DFT results

r²SCAN run on Co at the (10-12)[1-210] symmetric tilt grain boundary in hcp Ru, replacing Ru, 5.84 solute atoms per nm² finished: nearest-neighbour Co–Ru spacing (minimum) = 2.46 Å, shortest Co–Co interatomic distance = 2.70 Å, q_Bader(Co solute) = 0.17 e, segregation-induced normal expansion of the grain boundary, relative to the undecorated boundary = -0.20 Å